First-principles data

r²SCAN gives MgMn3CoNi3 (Pmmm) a theoretical energy gap of 0.00 eV.
HSEsol gives Cs3Li3TeSe2 (Pmmn) a theoretical energy gap of 3.12 eV.
HSE06 gives barium indium protactinium oxide (Ba2InPaO6) (No. 225) a theoretical energy gap of 5.23 eV.
GGA-PBE gives orthorhombic dicalcium stannide a theoretical energy gap of 0.00 eV. In experiments on Ca2Sn (Pnma), the band gap is 0.9 eV (298 K, from conductivity slope or optical absorption edge, not stated which).
HSE06 predicts that mercury cadmium oxide (HgCdO2) (No. 8) has a theoretical energy gap of 1.74 eV.
r²SCAN+rVV10 gives ClI5PtTl2 (No. 7) a theoretical energy gap of 0.91 eV.
GGA-PBE gives CsAlI4 (I41/a) a theoretical energy gap of 3.06 eV.
HSE06 gives Ba3CaNb2O9 (P-3m1) a theoretical energy gap of 4.30 eV.
HSE06 gives cesium ytterbium chloride (CsYbCl3) (No. 221) a theoretical energy gap of 3.10 eV.
r²SCAN+rVV10 predicts that RbCu2FeS3 (Pmm2) has a theoretical energy gap of 0.00 eV.
HSE06 predicts that lutetium bismuth oxide (LuBiO3) (No. 156) has a theoretical energy gap of 3.20 eV.
HSE06 gives manganese aluminum telluride (MnAl2Te4) (No. 121) a theoretical energy gap of 1.99 eV.